Formula & Symmetry & Theory & Energy offset between the first and second valence bands [eV] \\
\hline
Ta2Pt3Se8 & Pbam & r²SCAN & 0.00 \\
Bi$_{4}$Au$_{3}$Pr$_{3}$ & I-43d & r2SCAN+rVV10 & 0.00 \\
Sr$_{4}$SbBr$_{5}$ & Immm & r2SCAN+rVV10 & 0.21 \\
AuFr$_{3}$Cl$_{2}$ & Immm & r2SCAN+rVV10 & 1.23 \\
Na2MgInF7 & Pnma & r²SCAN & 0.00 \\
RbCrUO6(OH)·H2O & P21/c & r²SCAN & 0.00 \\
Pb$_{3}$Se$_{2}$S & Immm & r2SCAN+rVV10 & 0.74 \\
C21H16NOP & P-1 & r2SCAN+rVV10 & 0.06 \\
Ba3Er4O9 & R32 & r²SCAN & 0.05 \\
C12H18 & R-3 & r2SCAN+rVV10 & 0.00 \\
W2MoSe4S2 & P3m1 & r2SCAN+rVV10 & 0.02 \\
Nb4Co5As5 & I-4 & r²SCAN & 0.00 \\
Pb$_{3}$Zn$_{3}$TeO$_{14}$P$_{2}$ & P321 & r²SCAN & 0.00 \\
AgAsO$_{3}$ & C2/m & r²SCAN & 0.21 \\
BPSe4 & I-4 & r²SCAN & 0.57 \\
PtTl$_{2}$BrCl$_{5}$ & I4mm & r2SCAN+rVV10 & 0.00 \\